Computed values

A Ga atom (in C2H6Ga; bonded to 2 C, and to 2 O of the surface) of the adsorbed product of the step O-H* + GaMe3 → O-GaMe2* + CH4 on SiO2(101) (α-cristobalite, single SiOH: 4.9 nm⁻²) (coverage 0.61 per nm²) was studied in PBEsol ΔSCF on r²SCAN+rVV10 geometries (remark: its lab check passed, but had no case like this; its calibration, in a metal, may not carry over; the product may have lower forms), where its Ga 2p3/2 BE (vs. E_vac of the adsorbate-free surface, one-point calibration to experiment) equals 1122.81 eV.
A Hf atom (in Cl3Hf; bonded to 3 Cl, and to 3 O of the surface) of the adsorbed product of the step O-H* + HfCl4 → O-HfCl3* + HCl on hydroxyl-covered β-Ga2O3(010) slab with 5.8 terminal and 5.8 bridging OH per nm² of surface (coverage 0.73 per nm²) was studied in r²SCAN on r²SCAN+rVV10 geometries (remark: the product may have lower forms), where its ground-state Bader charge of Hf equals 2.54 e, its Q_Bader of Hf (final state, incl. core-hole charge) equals 2.60 e and its Bader electrons gained by the adsorbate upon core-hole creation (overestimates the charge transfer) equals 0.41.
gaseous WO2(OMe)2 (name: dimethoxodioxotungsten) was studied in ωB97M-V//ωB97X-D3(BJ), where its O 2p weight in the hole orbital created by vertical ionization equals 98 % and its RMS radius of the vertically ionized orbital equals 1.6 Å.
an isolated Ru adatom on W(110) with 25% Zr in the top layer was studied in RPBE (remark: the same calculation in r2SCAN+rVV10 missed its lab check on metal adatoms; the added element's arrangement is assumed), where its atomic adsorption energy with respect to the isolated atom (negative means binding) equals -6.234 eV.
Within r²SCAN-D4//ωB97X-D3(BJ), the gas-phase ion-pair formation e⁻ + Fe(C2Me2)(CO)3 → Fe(CO)3⁻ + MeC≡CMe⁺ + e⁻ (C2Me2: 2-butyne) (remark: not checked against measurements; the double hybrid and the other functionals disagree; a ground state's spin is unsure) is found to have a 0 K thermochemical limit for the reaction of 9.18 eV.
Within LAK on r²SCAN geometries, an O atom (bonded to 1 In and 3 Zn; 3.74 Å from the defect) at interstitial H (charge -1; as H on metal; nearest metals Zn at 1.6 Å, In at 2.0 Å, Zn at 3.0 Å, Ga at 3.1 Å and Zn at 3.2 Å) in amorphous In-Ga-Zn oxide (In:Ga:Zn = 5:1:6) (remark: such values missed their lab check; a learned potential made the glass; usually not the lowest form at this charge) is found to have a ¹⁷O QCC (C_Q) of -2.61 MHz.
the reaction Ti(CH3NCH2)(N(CH3)2)Cl2* → Ti(N(CH3)2)Cl2* + CH3NCH2* on Si/Ti-terminated C54-TiSi2(131) (axes a < b < c) was studied in rev-vdW-DF2 (remark: this method missed its lab check), where its intrinsic activation energy of the surface step, from the adsorbed reactant equals 0.28 eV.
Within r²SCAN-D4//ωB97X-D3(BJ), gaseous Rh(acac)(C4H6) (name: (acetylacetonato)(butadiene)rhodium) (remark: not checked against measurements) is found to have a vertical IE of 7.26 eV, an adiabatic ionization energy of 7.08 eV, an AEA of 0.30 eV and a VDE (anion) of 1.07 eV.
Within r²SCAN+rVV10, CF4 on hydroxylated m-HfO2(-111) (2.3 terminal OH, 2.3 bridging OH, 2.3 H2O per nm²) (coverage 0.76 per nm², intact) is found to have a net QTAIM charge of the adsorbate of -0.03 e and a shift in the local vacuum level above the surface upon adsorption of -0.09 eV.
Within harmonic transition-state theory on r²SCAN+rVV10//rev-vdW-DF2, the reaction SiFI* → SiF* + I* on Ni/Si-terminated NiSi(111) (remark: the same calculation in rev-vdW-DF2 missed its lab check on barriers; the saddle has no imaginary mode on a rigid slab; the surface itself rearranges; the saddle is mainly another motion than the bond's breaking) is found to have a log10 of the backward rate constant in site⁻¹ s⁻¹ at 300 °C and unit coverages of 5.2.
Within optB88-vdW//rev-vdW-DF2, the reaction Ru(EtCp)(dmpd)* → Ru(EtCp)* + dmpd* on Ru(0001) precovered with 1.3 dmpd per nm² (1.59 nm² cell, dmpd: 2,4-dimethylpentadienyl) (remark: the same calculation in rev-vdW-DF2 missed its lab check on clean surfaces' barriers; any barrier to entering the layer is left out; only an estimate, as no saddle converged) is found to have an apparent activation barrier, referenced to the gas-phase reactant of -0.17 eV.
Within rev-vdW-DF2//r²SCAN+rVV10, tricarbonyl(cycloheptatriene)molybdenum adsorbed on a full inhibitor layer of 3-hexyne (bound by hexyne → C6H9* + ½ H2; 3.3 per nm²), less one molecule per cell, on clean (110) facet of Mo (1.54 nm² cell) (remark: not checked against measurements) is found to have a molecular ΔE_ads (negative for binding) of -0.49 eV.